First-principles data

Mo(CH₂CHCH₂)₄* → Mo(CH₂CHCH₂)₃(CH₂CHCH)* + H* on Mo(110) by harmonic transition-state theory on r2SCAN+rVV10//rev-vdW-DF2 (remark: the same calculation in rev-vdW-DF2 missed its lab check on barriers; the barrier may be too low, as DFT didn't follow the whole path) → decadic logarithm of the forward rate coefficient in s⁻¹ at 200 °C 6.5, decadic logarithm of the forward rate coefficient in s⁻¹ at 300 °C 7.6, decadic logarithm of the forward rate coefficient in s⁻¹ at 400 °C 8.4, log10 of the backward rate constant in site⁻¹ s⁻¹ at 300 °C and unit coverages -33.4, log10 of the reaction probability per incident gas molecule at 300 °C 0.0
the reaction PhEt* → cyclo[C(CHCH3)CHCHCHCHCH]* + H* on Ru(0001), PhEt: ethylbenzene by harmonic transition-state theory on optB88-vdW//rev-vdW-DF2 (remark: the same calculation in rev-vdW-DF2 missed its lab check on barriers) → decadic logarithm of the forward rate coefficient in s⁻¹ at 200 °C 11.0, decadic logarithm of the forward rate coefficient in s⁻¹ at 300 °C 11.2, decadic logarithm of the forward rate coefficient in s⁻¹ at 400 °C 11.4, log10 of the backward rate constant in site⁻¹ s⁻¹ at 300 °C and unit coverages 6.3, log10 of the reaction probability per incident gas molecule at 300 °C 0.0
dissociation of adsorbed cyclo[CH₂CH₂CH₂CH₂CH] into cyclo[CH₂CH₂CH₂CHCH]* and H* on Rh(211) by harmonic transition-state theory on optB88-vdW//rev-vdW-DF2 (remark: the same calculation in rev-vdW-DF2 missed its lab check on barriers) → decadic logarithm of the forward rate coefficient in s⁻¹ at 200 °C 12.9, decadic logarithm of the forward rate coefficient in s⁻¹ at 300 °C 12.9, decadic logarithm of the forward rate coefficient in s⁻¹ at 400 °C 13.0, log10 of the backward rate constant in site⁻¹ s⁻¹ at 300 °C and unit coverages 7.2
COOH* → CO₂* + H* on Ir(111) by harmonic transition-state theory on optB88-vdW//rev-vdW-DF2 (remark: the same calculation in rev-vdW-DF2 missed its lab check on barriers) → decadic logarithm of the forward rate coefficient in s⁻¹ at 200 °C 4.0, decadic logarithm of the forward rate coefficient in s⁻¹ at 300 °C 5.6, decadic logarithm of the forward rate coefficient in s⁻¹ at 400 °C 6.7, log10 of the backward rate constant in site⁻¹ s⁻¹ at 300 °C and unit coverages 3.5